{"formula": "amorphous In-Ga oxide (In:Ga = 3:1)", "case": "O atom (of a hydroxyl; neighbours In at 2.19 Å (which has 6 O), In at 2.26 Å (7 O), In at 2.26 Å (5 O); H at 0.977 Å; 0.98 Å from the defect) at interstitial H (charge -1; as a hydroxyl; nearest metals In at 2.4 Å, Ga at 2.6 Å, In at 2.6 Å, In at 2.7 Å and In at 2.8 Å)", "xc": "r2SCAN ΔSCF", "remark": "a learned potential made the glass; it may ionize in a larger cell; metals trap two of the electrons, and in HSE06 such forms are almost never as stable as charge +1; without the cell's charged background, about 0.2 eV higher per unit of positive charge", "core-level O 1s binding-energy shift (relative to its element's mean in the defect-free film) [eV]": 0.75}
{"formula": "the first transition state in the aqueous cleavage of the Si-N bond of Si(OH)3-NHSiH3 (a cluster model of silicon nitride) by water", "case": "1 further explicit water, in pure water, associative path; at this point: Si-O forms and 2 H transfers", "xc": "ωB97M-V/SMD//B3LYP-D4", "Si-N Wiberg bond order (bond to the leaving group)": 0.43, "intrinsic atomic orbital charge on the central Si [e]": 1.84, "intrinsic atomic orbital charge on the leaving N [e]": -0.94, "Si-O Wiberg bond order (forming bond)": 0.36}
{"formula": "HCO adsorbed on Ru(0001) with a precoverage of 5.9 CH3 nm⁻²", "case": "in-plane cell area 1.02 nm²", "xc": "rev-vdW-DF2", "remark": "an adsorbed state may be short-lived", "net Bader charge on the adsorbate [e]": -0.49, "work function change on adsorption [eV]": 0.33, "highest harmonic wavenumber of the adsorbate [cm-1]": 2782}
{"formula": "TiC", "sg": "Fm-3m", "case": "brittle cleavage parallel to the (211) crystallographic plane, C- and Ti-terminated fracture surfaces, with the atoms of one atomic plane partitioned between them", "xc": "RPBE on rescaled r2SCAN geometries", "remark": "not checked against measurements; this cut was chosen for its relaxed work, and a flat one may break fewer bonds", "rigid work of separation (both faces together, unrelaxed) [J/m²]": 9.06, "peak traction (in rigid separation, estimated at r2SCAN's peak opening) [GPa]": 56.5}
{"formula": "second intermediate in the aqueous cleavage of the Si-N bond of Si(OSiH3)(NH2)2-NHSiH3 (a cluster model of silicon oxynitride) by two HF", "case": "3 further explicit waters, etchant at 1 mol/L, its parts already together, associative path; at this point: adduct", "xc": "ωB97M-V/SMD//B3LYP-D4", "Si-N Wiberg bond order (bond to the leaving group)": 0.82, "intrinsic atomic orbital charge on the central Si [e]": 1.83, "intrinsic atomic orbital charge on the leaving N [e]": -1.17, "Si-F Wiberg bond order (new bond)": 0.48}
{"formula": "sphalerite-type CdTe", "case": "point defect H_{i}, net spin moment: 1 μB for charge 0, 0 μB for charge -1", "xc": "HSE06", "remark": "one charge is never the lowest (negative U); such values missed their lab check", "relaxation energy (charge 0, from the geometry of charge -1) [eV]": 0.75}
{"formula": "dissociation of adsorbed cyclo[CH(O)CHCHCHCH] into adsorbed Cp and O on Ir(100)", "xc": "optB88-vdW//rev-vdW-DF2", "remark": "the same calculation in rev-vdW-DF2 missed its lab check", "activation barrier from the adsorbed reactant [eV]": 0.60}
{"formula": "3C-SiC (F-43m) with Tl on 1.56% of the Si sites (7.6×10²⁰ cm⁻³)", "case": "periodic array of neutral dopants, at the undoped r2SCAN lattice, no spin-orbit coupling", "xc": "LAK on r2SCAN geometries", "remark": "not checked against measurements", "shift of the conduction band edge on doping (aligned at the host's cores) [eV]": 0.067, "spectral weight kept by the conduction band edge [%]": 97, "share of the conduction band edge on Tl [%]": 1.4, "spin splitting of the conduction band edge (minority minus majority) [eV]": 0.001}
{"formula": "6-atom Co cluster on bare hexagonal La2O3(0001)", "case": "unreacted adsorbed state", "xc": "PBEsol", "remark": "the same calculation in r2SCAN+rVV10 missed its lab check", "energy of the heaped or upright form less the flat-lying form [eV]": -0.83}
{"formula": "one Ir atom on suspended single-layer 1T-PtSe2 with a closest-spaced pair of V_Se, one per face", "case": "at its most stable site", "xc": "r2SCAN+rVV10", "remark": "a lower state that displaces an atom of the sheet isn't counted", "distance from the sheet's mid-plane [Å]": 0.78, "Bader charge of Ir [e]": 0.16, "Hirshfeld moment of Ir [μB]": 0.04, "net spin moment [μB]": 1, "shortest Ir-Se distance [Å]": 2.34, "shortest Ir-Pt distance [Å]": 2.68}
{"formula": "(Y, Mo) co-doped rutile TiO2 with 2 Y and 1 Mo on Ti sites in 16 formula units", "case": "most stable configuration found, fully relaxed cell, P1 symmetry, parent rutile axes a ≤ b, monodomain response at 0 K and fixed strain", "xc": "LDA", "remark": "the same calculation in r2SCAN+rVV10 missed its lab check; the rutile cell is partly reconstructed; the rutile cell can't hold a distortion that may lower it; the cell is polar, so this may be a frozen ferroelectric's response; undoped rutile TiO2 comes out much too soft", "lowest principal static permittivity": 93.2, "middle principal static permittivity": 132, "highest principal static permittivity": 231}
{"formula": "H2O2 adsorbed on amine-functionalized monoclinic HfO2(001) with bridging NH2 and bridging OH at 3.8 and 3.8 per nm², respectively", "case": "molecularly adsorbed at 0.95 per nm²", "xc": "rev-vdW-DF2//r2SCAN+rVV10", "remark": "not checked against measurements; the surface is metastable, as it has a lower form", "adsorption energy (negative if bound) [eV]": -0.92}
{"formula": "amorphous In-Zn oxide (In:Zn = 1:2)", "case": "O atom (bonded to 1 In and 3 Zn at 1.91 to 2.08 Å), defect-free, quenched sample 7", "xc": "r2SCAN", "remark": "such values missed their lab check; a learned potential made the glass", "quadrupole coupling C_Q of ¹⁷O [MHz]": -1.07, "field-gradient asymmetry η": 0.46}
{"formula": "polar Pca2₁ Hf0.5Zr0.5O2 containing Ga on 12.5% of cation sites together with compensating O-site vacancies on 3.12% of O sites", "case": "(111)-oriented film at +2% epitaxial strain, biaxial, one Hf14Zr14Ga4O62 special quasirandom structure, uniform switching through the Pbcm phase, oxygen ions passing through the cation planes", "xc": "PBEsol", "remark": "the same calculation in r2SCAN+rVV10 missed its lab check; the polar phase is strongly distorted; includes an atom's hop to another site; real films switch at far lower fields", "intrinsic coercive field from the path's steepest slope (forward) [MV/cm]": 13.1, "intrinsic coercive field from the path's steepest slope (backward) [MV/cm]": 10.9}
{"formula": "diamond-cubic Ge", "sg": "Fd-3m", "case": "(V_{Ge}–Bi_{Ge}) defect complex, at the measured lattice, charge -2, spin 1/2, about Cs symmetry, nucleus: Ge with 3 Ge at 2.47 to 2.52 Å, with the most spin, mean of 2 alike", "xc": "PBEsol on HSE06 geometries", "remark": "probably depends on the cell's size; sensitive to the k-mesh", "net spin on the atom (in its Voronoi cell) [electrons]": 0.110}
{"formula": "Zn2SnO4", "sg": "P4122", "case": "point defect Ti_{i}, each chemical potential set to the energy per atom of the pure element", "xc": "rev-vdW-DF2 with HSE06 band edges", "remark": "a lower state may be missing; an unsure finite-size correction; the guest may have taken a host atom's site; not checked against measurements", "formation energy with Fermi level in mid gap [eV]": -4.86, "most stable charge with Fermi level in mid gap [e]": 4}